First-principles data

[MACE-MPA-0 (machine-learned potential)] Pt2Ir3Mo in C2/m, monoclinic: lowest optical phonon at the zone centre (negative if imaginary) = 70.99 cm⁻¹
[PBEsol+SOC] PdZrF6 in R-3: density of states within about 0.2 eV of the Fermi level = 1.037 states/eV per atom
[PET-OMat-S (machine-learned potential)] SnCoIrSc in F-43m, cubic: lowest optical phonon at the zone centre (negative if imaginary) = 142.0 cm⁻¹
[PBEsol+DMFT] GaCo2Sc in Cmcm, orthorhombic: largest lasting moment of a d shell in the paramagnet = 0.352 μB, largest instantaneous moment of a d shell = 1.454 μB, mass enhancement of the quasiparticles = 1.658